First-principles data

Q: What does r2SCAN give for CuVF6 in P-1 (calculated at 300 K)?
A: The lattice thermal conductivity within one 100 nm grain (a) is 3.5 W/(m K), the lattice thermal conductivity within one 100 nm grain (b) is 2.7 W/(m K) and the lattice thermal conductivity within one 100 nm grain (c) is 5.0 W/(m K).

Task: estimate the r2SCAN result for Mn2GaCr3S8 in R-3m (at 600 K).
Answer: median free path (heat carriers) 61 nm, median speed (heat carriers) 3.2 km/s and median lifetime (heat carriers) 16 ps